DFT results

Pb$_{2}$Ti$_{4}$O$_{9}$F$_{2}$ (space group C2/m), neutral lead self-interstitial (Pb$_\text{i}$), 34-atom cell, from the pure elements | DFT-HSE06 (remark: doubtful: it includes the strain energy of another functional's geometry) | energy of formation: 6.06 eV